Computed values

## Nb2CoNi3 (P6_3/mmc, No. 194), (10-10) facet, 12.3 Å film
DFT-HSE06 results
remark: doubtful: it includes the strain energy of another functional's geometry
surface energy σ: 2.4 J m⁻²

## Ir2HgO6 (P-31m), neutral O vacancy, 27-atom cell
DFT-PBEsol results
remark: doubtful: two programs disagree under PBEsol
net spin magnetisation per cell: 0.150 μ_B

## CaAuIn (Pnma, No. 62), (100) facet, 3.6 Å film
HSE12 results
remark: doubtful
electronic density of states near the Fermi level (within about 0.2 eV): 0.372 states/eV per atom

## BaZn2Si2 (I4/mmm, No. 139)
DFT-PBEsol results
electronic density of states near the Fermi level (within about 0.4 eV): 0.190 states/eV per atom

## CaRhN (P42/mmc), Mn substituting for Rh, 1 in 8
DFT-r2SCAN results
lattice constant a: 3.745 Å
c: 6.880 Å
average bond length at the dopant site (2 nearest neighbors): 1.838 Å
volumetric strain based on volume per atom: -0.662 %

## LiSrZnF6 (P312, No. 149)
DFT-PBEsol results
electronic density of states near the Fermi level (within about 0.4 eV): 0.677 states/eV per atom

## Ca2MnI6, neutral point defect V_Mn in a sheet, 36-atom cell
DFT (LDA) results
remark: doubtful: the moment doesn't fit the electron count, so bands are partly filled on this k-mesh
net spin magnetisation per cell: 14.19 μ_B
max. atomic spin moment m_s: 4.087 μ_B

## Ti2WMoSe8 (Imm2), Sb substituting for Se (site 3 of 4), 1 in 16
DFT-r2SCAN results
remark: doubtful: it includes the strain energy of another functional's geometry
substitution energy: 2.2 eV